- Ta₃C₂P [No. 194]: DFT (r2SCAN) elastic constant C11 476 GPa, elastic constant C12 155 GPa, elastic constant C13 208 GPa, elastic constant C33 491 GPa, elastic constant C44 236 GPa